PtTe [R-3m, No. 166], Bi_Pt, 1 in every 14 substituted by GGA-PBE (remark: doubtful: it includes the strain energy of another functional's geometry) => substitution energy 1.2 eV
SnKCsCl6 [F-43m, No. 216] by GGA-PBE => mean atomic volume 32 Å3/atom